Simulation summary

## gaseous GeMe3(NMe2), name: (dimethylamino)trimethylgermane
G0W0@ωB97X-D3(BJ)//ωB97X-D3(BJ) results
E_B of occupied level 7 (numbered from the HOMO, degenerate levels grouped): 14.3 eV
E_B of occupied level 8 (numbered from the HOMO, degenerate levels grouped): 15.0 eV
E_B of occupied level 9 (numbered from the HOMO, degenerate levels grouped): 15.1 eV
E_B of occupied level 10 (numbered from the HOMO, degenerate levels grouped): 15.3 eV
E_B of occupied level 11 (numbered from the HOMO, degenerate levels grouped): 16.7 eV

## Si vacancy near the interface of an Al2O3 layer on 4H-SiC(0001), 0.8 Å into 4H-SiC from interface 1, the Si face (0001) against Al2O3, site bonded to 3 C + 1 O
HSE06 results
remark: one site in one model; a metastable level; the defect moves or rebonds away from this site; includes a wider rearrangement of the stack; a broken-symmetry spin state; this method missed its lab check; includes rebonding
E_vert(0 → -1) − E_V in 4H-SiC: 3.45 eV
E_relax after vertical transition (0 → -1): 1.87 eV
E_vert(-1 → 0) − E_V in 4H-SiC: -0.04 eV
E_relax after vertical transition (-1 → 0): 1.62 eV
offset ΔQ of the potential energy minima in the configuration coordinate diagram, 0/-1: 15.9 amu^½ Å

## the reaction WCl5* + H* → WCl4* + HCl* on Si-terminated tetragonal WSi2(112) precovered with 7.2 H per nm², 1.24 nm² cell
harmonic transition-state theory on r2SCAN+rVV10//rev-vdW-DF2 results
remark: the same calculation in rev-vdW-DF2 missed its lab check on clean surfaces' barriers; the layer rearranges into a higher form than its reference, and a lower one may exist; the barrier may be too low, as DFT didn't follow the whole path; DFT didn't follow the whole path; may be too fast, as any rise to the separated fragments isn't counted
log10 of the forward rate constant in site⁻¹ s⁻¹ at 200 °C and unit coverages: -3.7
log10 of the forward rate constant in site⁻¹ s⁻¹ at 300 °C and unit coverages: -0.8
log10 of the forward rate constant in site⁻¹ s⁻¹ at 400 °C and unit coverages: 1.3

## InGaZnO4 (space group P2/m), W–vacancy defect pair (W_In–V_In), Ga and Zn ordered in rows, charge +1, spin 1/2, on the In site with 6 O at a mean 2.19 Å and the In site with 6 O at a mean 2.19 Å, about C1 symmetry, nucleus: In with 6 O at 2.07 to 2.47 Å, 4.05 Å from the atom with the most spin
HSE06 results
NQCC of ¹¹⁵In: -248 MHz
η_Q: 0.79
∫(ρ↑ − ρ↓) dV over the atom's Voronoi cell: 0.000 electrons

## ScAl7N8 (space group Cm), interstitial Ag, an ordered alloy, with the pure elements as reservoirs
r2SCAN with HSE06 band edges results
remark: a lower state may be missing; not checked against measurements
midgap formation energy: 5.84 eV
ground-state defect charge for E_F − E_V = E_g/2: 1 e

## cubic GaAs, Te–vacancy defect pair (Te_As–V_Ga), overall spin moment 1 μB when the defect charge is -1, 0 μB when it is -2
r2SCAN results
remark: depends on the cell's size; such barriers missed their lab check, and real ones can be far lower
classical barrier for electron capture at charge state -1 (configuration-coordinate diagram): 0.36 eV
nonradiative electron capture barrier in the Marcus approximation, charge state -1 before capture: 0.69 eV
Marcus barrier height for hole trapping at the defect with charge -2: 0.21 eV

## the gas-phase ion-pair formation e⁻ + InMe3(SMe2) → InMe2(SMe2)⁺ + CH3⁻ + e⁻
CCSD(T)//ωB97X-D3(BJ) results
remark: not checked against measurements
0 K thermochemical limit for the reaction: 7.83 eV

## AlN(10-10) passivated with one NH2 group on every outermost Al and one H atom on every outermost N, band of the Al-N stretch of NH2 bonded to Al (mixed with the motion of the slab's own bonds; the lower in wavenumber of 2 such; 5 modes per cell) at the reacting site before the step N-H* + HfCl4 → N-HfCl3* + HCl, in-plane cell area of 0.9 nm²
HSE06-D3(BJ) results
remark: not checked against measurements; this method's intensities are noisy here, and weak ones by twofold or more
surface-normal component of the infrared intensity per cell: 0.0 km/mol